DFT results

| Compound | Symmetry | Case | Method | Remark | Result |
|---|---|---|---|---|---|
| α-aluminum oxide | - | C incorporated on the Al sublattice neighboring La incorporated on the Al sublattice | PBE0 | C_Al–La_Al(-3) has rearranged away from the named sites; C_Al–La_Al(-4) has rearranged away from the named sites; the host may rearrange around C_Al–La_Al(-4); C_Al–La_Al(-4) may not be converged | transition level above valence band (-3/-4) 6.87 eV |
| monoclinic chromium niobate | C2/m, monoclinic | (110) slab, top layer O, then O and Cr, from the bulk band edges | HSE06 | - | ionization energy 7.20 eV |
| rhombohedral Rb₅InPb₈ | R-3m, rhombohedral | (01-12) slab, top layer Rb (out of RbPb), then Pb (out of RbPb) and Rb | r2SCAN | - | outer atoms move out from slab middle (Rb) -0.26 Å |
| Bi2IrS4Br | C2/m | - | HSE06 | - | theoretical layer band gap 1.62 eV |
| monoclinic Na₂Ga₂GeO₆ | C2/m, monoclinic | N incorporated on the O sublattice, 4i, frac. coords. 0.25 0 0.31, growth conditions minimizing the defect's E_form | r2SCAN with HSE06 band edges | - | formation energy with Fermi level at valence band top (charge +1) 2.24 eV; formation energy with Fermi level at valence band top (charge 0) 3.29 eV; formation energy with Fermi level at valence band top (charge -1) 5.58 eV |
| PuGa2 | P6/mmm | (0001) surface, ending in Pu over 2 Ga and, on the other side, ending in 2 Ga over Pu | r2SCAN | - | mean surface energy 1.07 J/m²; mean tensile surface stress averaged over directions 0.8 N/m |
| HfZrO4 | Pc | Mg on Hf's site next to W on Hf's site, an ordered alloy | r2SCAN | the host may rearrange around Mg_Hf–W_Hf(+3); the host may rearrange around Mg_Hf(+1); a lower state of Mg_Hf(+1) may be missing | binding energy (positive if they attract) (Mg_Hf(+1) + W_Hf(+2) → Mg_Hf–W_Hf(+3)) 0.21 eV |
| trigonal Hf₂N₂S | P-3m1, trigonal | missing N atom | r2SCAN with HSE06 band edges | further charges may be stable | zero phonon line (electron capture at charge +2) 1.20 eV; relaxation energy (electron capture at charge +2) 0.52 eV; mean phonon energy (electron capture at charge +2) 37 meV; lower bound on the Huang Rhys factor (electron capture at charge +2) 14.1; classical barrier to nonradiative capture (electron capture at charge +2) 0.23 eV; emission peak if radiative (electron capture at charge +2) 0.68 eV |
| Hg2CdZnS4 | I-42m | (001) surface, ending in half a plane of Hg over 2 S | r2SCAN | - | tensile surface stress averaged over directions 0.1 N/m |
| BaAgTeF | P4/nmm | (101) surface, ending in Ba over AgF | r2SCAN+rVV10 | - | filled surface states above valence top 0.24 eV; empty surface states below conduction bottom 0.19 eV; tensile surface stress averaged over directions -0.1 N/m |
| B2 cobalt aluminide | Pm-3m, cubic | (111) slab, top layer half a plane of Co, then Al | r2SCAN | - | surface energy 2.61 J/m2 |
| orthorhombic InGaS₃ | Cmc2₁, orthorhombic | missing S atom, Wyckoff site 4a, x = 0, y = 0.06, z = 0.71 | DD-RSH-CAM | further charges may be stable | transition level above valence band (+2/0) 1.98 eV; transition level below conduction band (+2/0) 1.27 eV; transition level above valence band (0/-2) 2.99 eV; transition level below conduction band (0/-2) 0.25 eV |